Computed values

- LaMgIr2Ga2 (P-3m1): DFT-r2SCAN electrons per atom (filled shells, La 5d) 2.0, band centre from the Fermi level (filled shells, La 5d) -2.50 eV, electrons per atom (filled shells, La 4f) 0.2, band centre from the Fermi level (filled shells, La 4f) -1.59 eV, electrons per atom (filled shells, Ir 5d) 8.2, band centre from the Fermi level (filled shells, Ir 5d) -2.50 eV